Calculated properties

amorphous InGaZnO4, O atom (neighbours Ga at 1.86 Å (which has 4 O), Ga at 1.90 Å (4 O), Ga at 2.00 Å (5 O)), defect-free, quenched sample 4 by r²SCAN (remark: not checked against measurements; a learned potential made the glass) => initial-state O 1s binding-energy shift (relative to its element's mean in the defect-free film) 0.45 eV